Simulation summary

With B3LYP-D4/C-PCM with no outer waters, we obtain for aqueous [Pb(C2H7NO)(OH)]⁺ (distorted trigonal pyramidal, singlet, ligand bound by 1 alcohol OH and 1 amine N, protonated at coordinated alcohol O; ligand, in any protonation state: ethanolamine) a Pb-N(amino) bond length of 2.496 Å, a d(Pb–OH, ligand alcohol) of 2.530 Å and a Pb–O(hydroxo) bond length of 2.216 Å.